{"formula": "SrCuMnTe3", "sg": "Cmcm", "xc": "r2SCAN+rVV10", "per-atom electron population of the occupied Te(5p) states": 4.9, "DOS-weighted average of E − E_F over occupied Te 5p states [eV]": -2.78}
{"formula": "Na₄ZnP₆O₁₈·6H₂O", "sg": "P1̄, triclinic", "xc": "r2SCAN shifted to the HSE06 gap", "direct absorption edge (α = 1 μm⁻¹) [eV]": 7.83, "calculated onset–gap separation (E_onset − E_gap) [eV]": 0.68, "direct absorption edge (α = 10 μm⁻¹) [eV]": 8.94, "direct absorption coefficient at 589 nm [per μm]": 0.00, "photovoltaic efficiency limit of a 0.5 μm film from direct optical transitions [%]": 0.0}
{"formula": "RbAl3P6O20", "sg": "C2221", "xc": "r2SCAN+SOC", "valence-band spin-splitting energy [meV]": 0.00, "conduction-band spin splitting Δ_c [meV]": 0.00}
{"formula": "Ba3PdIn3", "sg": "C2/m", "xc": "r²SCAN", "single-crystal elastic constant C44 [GPa]": 14.8, "single-crystal elastic constant C55 [GPa]": 16.7, "single-crystal elastic constant C66 [GPa]": 5.2, "single-crystal elastic constant C15 [GPa]": 0.5, "single-crystal elastic constant C25 [GPa]": 4.9, "single-crystal elastic constant C35 [GPa]": -1.4}
{"formula": "Cs₆Cr₂O₇", "sg": "P2₁/c, monoclinic", "xc": "r2SCAN+U", "shortest Cr–O distance [Å]": 1.76, "shortest Cs–O distance [Å]": 2.96}
{"formula": "SiPI", "sg": "Pca2₁, orthorhombic", "xc": "r2SCAN+rVV10", "magnitude of C_Q(I) [MHz]": 1225, "frequency of the uppermost I NQR line [MHz]": 367}
{"formula": "KAgSbSe₃", "sg": "P2₁/m, monoclinic", "xc": "r2SCAN+rVV10", "resistivity–mean free path product along the worst axis [×10⁻¹⁶ Ω m²]": 133}
{"formula": "CsAuH₄", "sg": "C2/c, monoclinic", "xc": "r²SCAN", "average net Bader charge per Cs atom [e]": 0.85, "average net Bader charge per Au atom [e]": 0.08, "average net Bader charge per H atom [e]": -0.23}